DFT results

Sc3Ga2N5 (space group I4/mmm) was studied in DFT (PBEsol), where its formation energy equals -1.26 eV/atom.

WMoS6 (space group Amm2) was studied in rev-vdW-DF2, where its formation energy equals -0.29 eV/atom.

YTe (space group P63/mmc) was studied in PET-OMAD-S (machine-learned potential), where its formation energy equals -1.39 eV/atom.

Ru$_{4}$PbSi$_{3}$ (space group R3, rhombohedral) was studied in PET-OMAD-S (machine-learned potential), where its formation energy equals -0.26 eV/atom.

Ti$_{3}$Mo$_{3}$Si$_{5}$ (space group Cm, monoclinic) was studied in DFT (PBE) (remark: doubtful: it includes the strain energy of another functional's geometry), where its formation energy equals -0.10 eV/atom.

SSeSn5Te3 (space group I4mm) was studied in DFT (PBE), where its formation energy equals -0.31 eV/atom.

Within DFT (PBEsol), SnGeSi$_{4}$N$_{8}$ (space group Pm, monoclinic) is found to have a formation energy of -0.76 eV/atom.

Within SevenNet-l3i5 (machine-learned potential), Hg4S3Te (space group I-42m) (I-42m order) is found to have a formation energy of -0.12 eV/atom.